Simulation summary

PET-OMAD-S (machine-learned potential) run on W₂SiC (No. 123) (remark: without LO-TO splitting) finished: maximum zone-center phonon frequency (no LO-TO splitting) = 494 cm^-1
PBEsol+SOC run on Sc2PbHfO6 (R-3), at 3 GPa (remark: doubtful) finished: CBM effective mass = 1.23 m_0